Computed values

Crystal & Symmetry & System & Functional & Mean Cu 2p3/2 binding energy with a core hole [eV] & Range of the Cu 2p3/2 binding energies over the sites [eV] \\
\hline
Cu7Mn11O24 & P1 & element: Cu & r²SCAN, with a core hole & 930.81 & 0.32 \\